formula  space group  functional  square-wire resistivity ρ (w = 8 nm, T = 300 K) [μΩ-cm]
TiB  Cmcm  DFT-PBEsol  13.0
Zr6AgBi2  P-62m  DFT-PBEsol  34.4
cubic Laves phase CaPd2  -  DFT-PBEsol  35.6
LiSrSn2  No. 63  DFT-PBEsol  41.7
Ni7Cu2Be3Si2  R-3m  DFT-PBEsol  21.2
Rh2BeZn  No. 123  DFT-PBEsol  15.2
V2TcRu  No. 225  DFT-PBEsol  44.3
LaMgPd  No. 189  DFT-PBEsol  53.8
Li2IrF  No. 166  DFT-PBEsol  15.0
Y2PoS  R-3m  DFT-PBEsol  111.5
PtAg  No. 194  DFT-PBEsol  9.8
ScPt2Ga  No. 194  DFT-PBEsol  34.0